PET-MAD-S 1.6 (machine-learned potential) gives Na2ScPSe2S2 (P2/m) a shear modulus (Hill average) of 34.62 GPa, a Young's modulus (Hill average) of 84.38 GPa, a Poisson's ratio (Hill average) of 0.219, a longitudinal speed of sound in a polycrystal of 5.330 km/s, a transverse speed of sound in a polycrystal of 3.198 km/s and an elastic Debye temperature of 381.2 K.
PET-MAD-S 1.6+D3(BJ) (machine-learned potential) predicts that MgHg2ZnTe4 (magnesium mercury zinc telluride) (P-4m2, no. 115) (fixed CdHg2ZnTe4 cell) has a shear modulus (Hill average) of 15.17 GPa, a Young's modulus (Hill average) of 40.48 GPa, an elastic constant C11 of 64.45 GPa, an elastic constant C12 of 21.65 GPa, an elastic constant C13 of 34.87 GPa and an elastic constant C33 of 54.53 GPa.
PET-MAD-S 1.6 (machine-learned potential) predicts that B6P3AsSb2 (P3m1, no. 156) has a shear modulus (Hill average) of 116.0 GPa, a Young's modulus (Hill average) of 272.8 GPa, an elastic constant C11 of 305.2 GPa, an elastic constant C12 of 66.97 GPa, an elastic constant C13 of 42.01 GPa and an elastic constant C33 of 350.6 GPa.
SevenNet-0 (machine-learned potential) predicts that BaScGeF (P4/nmm, no. 129) has a shear modulus (Hill average) of 20.28 GPa, a Young's modulus (Hill average) of 54.33 GPa, an elastic constant C11 of 79.33 GPa, an elastic constant C12 of 47.89 GPa, an elastic constant C13 of 47.71 GPa and an elastic constant C33 of 66.11 GPa.